Simulation summary

compound	space group	system	method	remark	Seebeck coefficient at 900 K and a carrier concentration of 1e+18 cm⁻³ [μV K⁻¹]	Seebeck coefficient at 900 K and a carrier concentration of 1e+19 cm⁻³ [μV K⁻¹]	Seebeck coefficient at 900 K and a carrier concentration of 1e+20 cm⁻³ [μV K⁻¹]	Seebeck coefficient at 900 K and a carrier concentration of 1e+21 cm⁻³ [μV K⁻¹]
CsCl-type ScRh	-	mobile electrons	r²SCAN with spin–orbit coupling	The undoped crystal's own electrons and holes change the coefficient by 10 μV/K or more up to 10²¹ per cm³ at 300 K, up to 10²¹ at 600 K and up to 10²¹ at 900 K, and the second set's often at heavier doping and lower temperature too. Those values hang on the overlap, and on giving electrons and holes the same relaxation time	-8	-8	-9	-15
LiCa₂SiN₃	P2₁/c	holes	HSE06 with spin–orbit coupling	-	818	620	421	221
ordered Hg₀.₂₅Cd₀.₇₅Te	P-43m	holes	r²SCAN with spin–orbit coupling	The undoped crystal's own electrons and holes change the coefficient by 10 μV/K or more up to 10¹⁸ per cm³ at 600 K and up to 10¹⁹ at 900 K, and the second set's often at heavier doping and lower temperature too. Those values, of which some even have their sign reversed, hang on the gap, and on giving electrons and holes the same relaxation time. r2SCAN usually makes a gap too narrow. HSE06 gives these bands a gap of 0.82 eV	-13	388	226	91
aluminum iodate	P6₃	mobile electrons	r²SCAN with spin–orbit coupling	-	-737	-539	-342	-156
Bi₁₀Mo₃O₂₄	C2	holes	r²SCAN with spin–orbit coupling	The holes are so heavy that they may hop rather than move in bands, which the calculation assumes	819	620	422	224
Mg₇Si₈O₂₂(O₂)	C2/m	holes	r²SCAN with spin–orbit coupling	The holes are so heavy that they may hop rather than move in bands, which the calculation assumes	724	526	326	108
K₂Mg(H₂P₂O₇)₂·2H₂O	P-1	holes	r²SCAN with spin–orbit coupling	The holes are so heavy that they may hop rather than move in bands, which the calculation assumes	830	632	433	232
GaTeCl	Pnnm	holes	r²SCAN with spin–orbit coupling	-	631	434	248	108
BiInSe₂	C2/m	mobile electrons	r²SCAN with spin–orbit coupling	The undoped crystal's own electrons and holes change the coefficient by 10 μV/K or more up to 10²⁰ per cm³ at 300 K, up to 10²⁰ at 600 K and up to 10²⁰ at 900 K, and the second set's often at heavier doping and lower temperature too. Those values, of which some even have their sign reversed, hang on the overlap, and on giving electrons and holes the same relaxation time. r2SCAN can close a real gap. HSE06 gives these bands no gap	23	21	0	-48
Na₈CeSi₆O₁₈	R-3m	holes	r²SCAN with spin–orbit coupling	The holes are so heavy that they may hop rather than move in bands, which the calculation assumes	851	653	454	256
ordered AgTe₀.₅Se₀.₅	Cm	mobile electrons	r²SCAN with spin–orbit coupling	The undoped crystal's own electrons and holes change the coefficient by 10 μV/K or more up to 10²¹ per cm³ at 300 K, up to 10²¹ at 600 K and up to 10²¹ at 900 K, and the second set's often at heavier doping and lower temperature too. Those values hang on the overlap, and on giving electrons and holes the same relaxation time. r2SCAN can close a real gap. HSE06 gives these bands no gap	-26	-26	-27	-33
BiNbO4	Pnna	electrons	r²SCAN with spin–orbit coupling	-	-783	-585	-386	-190